DFT results

Calculations on PdCoMgO4 in Imma, #74 (at 600 K) with r²SCAN+U yield a cutoff frequency for 50% of the phonon heat transport of 71 cm⁻¹ and a cutoff frequency for 90% of the phonon heat transport of 172 cm⁻¹.

Calculations on electrons in CaIn2O4 in Cmcm with r²SCAN+SOC yield a S (300 K, doping 1e+18 cm⁻³) of -324 μV K⁻¹, a S (300 K, doping 1e+19 cm⁻³) of -144 μV K⁻¹ and a S (300 K, doping 1e+20 cm⁻³) of -38 μV K⁻¹.

Calculations on HoSI in Pmmn (at 600 K) with r²SCAN+rVV10 yield a median speed of heat-carrying phonons along the lowest-κ direction of 0.80 km/s and a median relaxation time of heat-carrying phonons along the lowest-κ direction of 6.0 ps.

Calculations on YRhO3 in Pnma with r2SCAN yield a hole polaron coupling constant (Froehlich alpha) of 1.56, a hole-polaron binding energy Eb of 75 meV, an effective mass of the hole polaron of 2.7 m0 and an average longitudinal optical (LO) phonon energy of 47 meV.

Calculations on Na2SO3 in P-3, #147 with r2SCAN yield a max. phonon frequency of 1040 cm⁻¹, a highest longitudinal-optic mode frequency at the Brillouin zone centre of 1040 cm⁻¹, an average phonon frequency of 360 cm⁻¹, a Debye temperature θD from the average phonon frequency of 691 K, a width of the largest phonon bandgap of 302 cm⁻¹ and a zero-point vibrational energy of 67.0 meV/atom.

With r2SCAN, we obtain for YbBi2O4Br in P4/mmm (at 300 K) a frequency at 50% cumulative lattice thermal conductivity for 100 nm grains of 72 cm⁻¹ and a frequency at 90% cumulative lattice thermal conductivity for 100 nm grains of 323 cm⁻¹.

Calculations on Ni(C2H8N2)(C2O4) in C2/m, #12 with r²SCAN+rVV10 and HSE06 yield a wavenumber of the highest-lying longitudinal polar phonon of 3482 cm⁻¹.

With r2SCAN, we obtain for YMg2ZrAu4 in P4/mmm an intraband plasma frequency Ωp of 5.6 eV, an rms Fermi velocity of 0.67 ×10⁶ m/s, a D(EF) including both spins of 0.52 per eV per atom, an electron–phonon coupling constant λ of 0.69, an electron–phonon transport coupling constant λtr of 0.69 and a λtr-weighted median phonon energy of 5.8 meV.